Pt diffusion along the (11-21)[1-100] symmetric tilt grain boundary in hcp Ru by DFT-PBEsol (remark: the same calculation in r2SCAN missed its lab check) → segregation energy relative to the most stable site in bulk Ru (negative = favourable) -0.13 eV